| Formula | Space group | System | Method | Remark | Result |
|---|---|---|---|---|---|
| aqueous [Cu(C7H3NO4)(H2O)2] complex | - | square pyramidal, doublet, ligand bound by 2 carboxyl O and 1 ring N; ligand, in any protonation state: dipicolinate | B3LYP-D4/C-PCM with no outer waters | - | Cu-N(ring) coordination bond length 1.916 Å; bond length r(Cu–O) to the ligand's carboxyl group 2.033 Å; length of the shortest Cu–OH₂ bond 2.003 Å; greatest copper–oxygen bond length to an aqua ligand 2.284 Å |
| dissociation of adsorbed MoO(CH3)Cl2 into adsorbed MoO(CH3)Cl and Cl on Mo(110) | - | - | harmonic transition-state theory on rev-vdW-DF2 | this method missed its lab check on barriers | log10 of the reverse rate coefficient in s⁻¹ per surface site at 300 °C, for unit coverages of the reacting species 7.2 |
| excess Cs atom in non-crystalline Al2O3 | - | charge state +1, averaged over cells | PBEsol on r2SCAN geometries | not checked against measurements; a learned potential made the glass; a lower path may be missing | migration barrier over 10 Å from the lowest-energy site 5.63 eV |
| wurtzite-type GaN with calcium substituted on 25% and titanium on 25% of the cation sites | - | fully relaxed, single Ga24Ca12Ti12N48 SQS | HSE06 on r2SCAN+rVV10 geometries | this method missed its lab check | computed band gap (counting any defect levels) 2.66 eV |
| rutile (TiO2) | - | H(i)-H(i) pair, charge 0, spin 1, about C1 symmetry, nucleus: O with 3 Ti at 1.87 to 2.03 Å, 5.85 Å from the atom with the most spin | r2SCAN on HSE06 geometries | the sign means little, as η is near 1 | C_Q(¹⁷O) 1.27 MHz |
| amorphous In-Ga-Zn-O (In:Ga:Zn = 2:3:1) | - | O atom (bonded to 3 In and 1 Zn; 2.65 Å from the defect) at an O vacancy holding one H (charge -1; as H on metal; the missing O was bonded to 2 In, 1 Ga and 1 Zn; nearest metals In at 1.5 Å, In at 1.8 Å, In at 2.6 Å, In at 2.8 Å and Ga at 3.4 Å) | HSE06 on r2SCAN geometries | such values missed their lab check; a learned potential made the glass; metals trap two of the electrons, and in HSE06 such forms are almost never as stable as charge +1 | NQCC C_Q for ¹⁷O -3.42 MHz |
| NH3 adsorbed on AlN(0001), with NH2 on three in four of the top Al atoms and NH3 on the rest | - | coverage 1.00 per nm², intact | RPA+rSE@PBEsol//r2SCAN+rVV10 | not checked against measurements; the slab has an unscreened polarization field | adsorption energy, defined as E(adsorbate/surface) − E(surface) − E(free adsorbate) -0.23 eV |
| monoclinic (P21/c) ZrO2 with La on 6.25% of the cation sites and compensating vacancies on 1.56% of the O sites | - | clamped to the polar phase's (111) plane at +2% biaxial strain, in its own lowest orientation, one quasi-random Zr30La2O63 cell | r2SCAN | not checked against measurements | shortest lattice parameter of the pseudocubic cell 5.028 Å; length of the middle pseudocubic axis 5.190 Å; longest pseudocubic lattice parameter 5.372 Å |
| amorphous In-Ga-Zn-O (In:Ga:Zn = 1:1:2) | - | Zn atom (neighbours O at 1.92, 2.12 and 2.13 Å; H at 1.72 Å; nearest metal Zn at 2.97 Å; 1.72 Å from the defect) at an O vacancy holding one H (charge -1; as H on metal; the missing O was bonded to 2 In and 2 Zn; nearest metals In at 1.7 Å, Zn at 1.9 Å, Zn at 2.0 Å, Zn at 2.6 Å and Zn at 3.3 Å) | r2SCAN | such values missed their lab check; a learned potential made the glass; it may ionize in a larger cell; metals trap two of the electrons, and in HSE06 such forms are almost never as stable as charge +1; includes a lasting rearrangement of the glass | ⁶⁷Zn NQCC (C_Q) -23.4 MHz; electric-field-gradient (EFG) asymmetry η 0.26 |
| alpha-AlF3 | R-3c, No. 167 | B(Al) | HSE06 | - | shortest B–F separation, defect charge -1 1.46 Å; displacement of B from the lattice site in charge state -1 0.58 Å |
| perovskite-phase SrTiO3 with 2 nitrogen substituted for oxygen and 1 oxygen vacancy for every 8 formula units | - | lowest-energy configuration found, zero stress, space group P1, pseudocubic axes with a ≤ b ≤ c | PBEsol | not checked against measurements; functionals disagree on whether it's polar; omits the quantum motion that keeps real SrTiO3 non-polar; includes local shifts around the defects | mean Ti polar displacement ⟨u_a⟩ 0.004 Å; average polar displacement of Ti along b 0.002 Å; avg. Ti polar shift ∥ c 0.062 Å |
| molybdenum silicide Mo5Si3 | I4/mcm, No. 140 | Mo(Si), Si 4a site | r2SCAN + defect scattering theory | not checked against measurements | Tr(Δρ_0)/(3c) (c → 0) 50.3 μΩ cm per at.%; Δρ_0,a/c in the dilute limit 44.3 μΩ cm per at.%; out-of-plane (c-axis) residual resistivity per at.%, dilute limit 62.2 μΩ cm per at.% |
| polar orthorhombic ZrO2 | - | Li(Zr) | HSE06 | this charge state isn't settled | shortest Li–O separation, defect charge +3 1.82 Å; displacement of Li from the lattice site in charge state +3 0.73 Å; shortest Li–O separation, defect charge +2 1.89 Å; displacement of Li from the lattice site in charge state +2 0.75 Å |
| silicon dangling bond back-bonded to three nitrogen atoms near the interface of Si3N4 on polar GaN faces | - | interface 2, GaN (000-1) (N face)/amorphous Si3N4, d = 5.1 Å into the Si3N4 | HSE06 | one site in one model; this method missed its lab check | E_t − E_v (+1/0), GaN 1.59 eV; (+1/0) charge transition level below the CBM of GaN 1.62 eV; (+1/0) charge transition level above the a-Si3N4 VBM 1.16 eV; depth of the (+1/0) defect level below the conduction band edge of amorphous Si3N4 3.28 eV |
| gas-phase ion-pair formation e⁻ + Zr(MeCp)(OMe) → Zr(MeCp)⁺ + OCH3⁻ + e⁻ | - | - | r2SCAN-D4//ωB97X-D3(BJ) | not checked against measurements | reaction threshold energy from thermochemistry at 0 K 8.95 eV |
| gas-phase reaction CoCp(CO)(PEt3) → CoCp(CO) + PEt3 | - | - | a collision-limit estimate on ωB97M(2)//PBE0-D3(BJ) | not checked against measurements; far from the other functionals | log10(k∞,max/s⁻¹) at 200 °C -14.8; log10(k∞,max/s⁻¹) at 300 °C -8.6; log10(k∞,max/s⁻¹) at 400 °C -4.3 |